Calculated properties

rhombohedral TiCuAl₂ (#166); r²SCAN+D3(BJ); electronic density of states near the Fermi level (within about 0.2 eV) 0.740 states/eV per atom
trigonal Mg₆Pd₂Cu (#164), (11-20) surface plane, d_slab = 6.9 Å; GGA-PBEsol; work function 3.90 eV
Sr3Pd8Au (C2/m), neutral Au interstitial, 36-atom cell, from the pure elements; SevenNet-l3i5 (machine-learned potential) (remark: doubtful: a label or description may not fit the structure that was computed); E_form 1.16 eV
cubic Ce₃YAg₈In₄ (#221); GGA-PBEsol; net spin moment 0.11 Bohr magnetons per atom
orthorhombic TaTi₃Si₂Ge₂ (#25); rev-vdW-DF2; electronic density of states near the Fermi level (within about 0.4 eV) 0.570 states/eV per atom
hexagonal BaSi₄O₉ (#188), Li_{Si} (6-fold site), 1 in every 8 substituted; HSE; calculated largest energy gap near the Fermi level 4.904 eV; calculated electronic gap between occupied and empty levels 0.000 eV; total magnetization of the cell 3 μB; maximum site-projected spin moment 0.349 μB
rhombohedral Ti₃CrC₄ (#166), Ta_{Ti} (site 2 of 2), 1 in every 12 substituted; r²SCAN (remark: doubtful); electronic density of states near the Fermi level (within about 0.4 eV) 0.332 states/eV per atom; degree of spin polarisation around EF 50.60 %; total magnetization of the cell 7.007 μB; maximum site-projected spin moment 1.892 μB
orthorhombic BaGeO₃ (#19), (1 0 0) surface plane, d_slab = 4.6 Å; GGA-PBEsol; surface energy γ 0.52 J/m²
orthorhombic LaCu₂Sb₂ (#67); LDA; electronic density of states near the Fermi level (within about 0.4 eV) 0.293 states/eV per atom
rhombohedral Pt₃Cu₄ (#146), Ni_{Cu} (site 1 of 2), 1 in every 16 substituted; HSE; electronic density of states near the Fermi level (within about 0.4 eV) 0.455 states/eV per atom
cubic Co₃ZnC (#221), Cd_{Zn}, 25% Cd doping; PBEsol+DMFT; maximum long-time d-shell magnetic moment in the paramagnetic phase 0.393 μB; largest equal-time local magnetic moment of any d shell 1.444 μB
In2Ga3N3As2 (Cm), (010) surface, 5.4 Å film; r²SCAN+D3(BJ)-ATM; IP 5.33 eV
BaCu2GeS4 (P3121), neutral Cu vacancy, 24-atom cell, from the pure elements; LDA (remark: doubtful: it includes the strain energy of another functional's geometry); E_form 0.91 eV
WPt3Ni, (010) film, about 14 Å thick (on the ordered crystal's own axes), with Au for the outermost Pt; TASK; electronic density of states near the Fermi level (within about 0.2 eV) 0.732 states/eV per atom
orthorhombic ordered BaS₀.₂₅Se₀.₇₅ (#47); GGA-PBEsol; ΔEf -2.09 eV/atom
Te2As2S, sheet; r²SCAN (remark: doubtful: the k-points may have missed a band edge, or a crossing of bands); IP 5.43 eV